Computed values

Crystal	System	Method	Remark	Result
bare (001) surface of monoclinic ZrO₂	etch step *ZrF3 + HF(g) → *ZrF3-F + H (on 1 F) (HF splitting its H-F bond; once the site has reacted with 3 HF), 1.07 nm² cell	r2SCAN+rVV10	the surface is metastable, as it has a lower form; charges from the smooth valence density	total Bader charge of the atoms that came from the gas (at the transition state) -0.03 e
amorphous SiO2 with 4.1 F per nm²	etch step (*O)2SiF2 + H2O(g) → (*O)SiF2(OH) + *OH (H2O breaking the Si-O back bond; once the site has reacted with 1 HF), at the Si that starts bonded to F at 1.56, F at 1.57, O at 1.60 and O at 1.60 Å, whose 1.60 Å bond breaks, 1.45 nm² cell	r2SCAN+rVV10	one patch of a glass that a learned potential made; one site of one small amorphous model; the surface is metastable, as it has a lower form; charges from the smooth valence density	total Bader charge of the atoms that came from the gas (at the transition state) -0.03 e; total Bader charge of the atoms that came from the gas (with the products adsorbed) -0.06 e
bare (110) surface of In₀.₅Ga₀.₅As	etch step *AsH + HF(g) → F (on 1 In) + *AsH-H (HF splitting its H-F bond; once the site has reacted with 1 HF), 1.46 nm² cell	r2SCAN+rVV10	the alloy is an ordered stand-in; the saddle covers only a later part of the step; charges from the smooth valence density	total Bader charge of the atoms that came from the gas (at the transition state) -0.48 e
clean GaP(110) surface	reaction Sb(CH3)3(g) → Sb(CH3)2* + CH3* (dissociative adsorption; Sb(CH3)2 goes to the P atom and CH3 to the Ga atom) at two bonded surface atoms (bare Ga and bare P), 1.25 nm² cell	r2SCAN+rVV10	charges from the smooth valence density	total Bader charge of the atoms that came from the gas (at the transition state) 0.10 e; total Bader charge of the atoms that came from the gas (with the products adsorbed) 0.00 e